At the r²SCAN level, hexagonal Ru (elemental ruthenium) (space group No. 194) ([10-10] tensile deformation with full transverse and shear relaxation) shows a shortest Ru-Ru distance (among the unstrained crystal's neighbours, at the highest stress) of 2.61 Å and a longest Ru-Ru distance (among the unstrained crystal's neighbours, at the highest stress) of 3.00 Å.